Computed values

1. AmB2O4Cl (P-1, #2): r2SCAN distance between the nearest boron and oxygen atoms 1.32 Å, distance between the nearest americium and oxygen atoms 2.37 Å, distance between the nearest boron and chlorine atoms 2.79 Å
2. Al6PtLa2Ge4 (R-3m, #166): r2SCAN distance between the nearest platinum and aluminum atoms 2.51 Å, distance between the nearest aluminum and germanium atoms 2.54 Å, distance between the nearest lanthanum and germanium atoms 3.07 Å
3. ZnPd9Cr2 (P4/mmm, #123): r2SCAN distance between the nearest chromium and palladium atoms 2.74 Å, closest Pd–Pd contact distance 2.74 Å, distance between the nearest palladium and zinc atoms 2.74 Å
4. Zn3Co4Ta (I4/mmm, #139): r2SCAN distance between the nearest cobalt and zinc atoms 2.49 Å, distance between the nearest tantalum and cobalt atoms 2.54 Å
5. Co5Mo (P-62m, #189): r2SCAN closest Co–Co contact distance 2.47 Å, distance between the nearest molybdenum and cobalt atoms 2.53 Å
6. FeAg2F8 (P-3m1, #164): r2SCAN+U distance between the nearest iron and fluorine atoms 1.85 Å, distance between the nearest silver and fluorine atoms 2.07 Å
7. Fr2NiO2 (I4/mmm): r2SCAN+U+rVV10 distance between the nearest nickel and oxygen atoms 1.69 Å, distance between the nearest francium and oxygen atoms 3.10 Å
8. Ac3YTl4Te8 (R-3m, #166): r2SCAN+rVV10 distance between the nearest yttrium and tellurium atoms 3.15 Å, distance between the nearest actinium and tellurium atoms 3.30 Å, distance between the nearest thallium and tellurium atoms 3.44 Å